Formula	Symmetry	Functional	Compression modulus [GPa]
TiIrSn	#216	r²SCAN	158
CaCuPt2O6	Cmmm	r2SCAN+U	196
Ti₂NbVW₂Zn	#107	r²SCAN	175
Rb₄PbTiO₆	#38	r2SCAN+U	49
Ta₂Nb₄InSb	#47	r²SCAN	176
La₃Pd₇Au₂	#123	r2SCAN+rVV10	124
YRe₂Si₂	#139	r²SCAN	175
Ba₃Pb₂Si₃O₁₁	#174	r²SCAN	42